DFT results

Task: estimate the DFT (PBEsol) result for a neutral Sb-site vacancy in Sc10Sn3Sb3 (space group #189) (supercell size: 32 atoms).
Answer: mean density of states in a window of roughly ±0.4 eV centred on EF 0.946 states/eV per atom

Task: estimate the DFT (PBEsol) result for Ag5In3 (space group #65).
Answer: mean density of states in a window of roughly ±0.4 eV centred on EF 0.306 states/eV per atom